RPBE ΔSCF on r²SCAN+rVV10 geometries run on bare (010) surface of NiSi (space group Pnma, b < a and b < c), surface Ni atom (bonded to 6 Si, and to Zn of the adsorbate; 1.3 Å below the adsorbate-free surface's top heavy atom) beside reacted ZnMe2 (split into CH3Zn (on Ni and Si) and CH3 (on Si)), 0.89 nm⁻² coverage (remark: its lab check passed, but had no case like this; the thin slab distorts; the surface is metastable, as it has a lower form; its calibration, in a metal, may not carry over; other products may be lower) finished: Ni 2p3/2 core-level binding energy relative to E_F (calibrated against one experimental peak) = 853.24 eV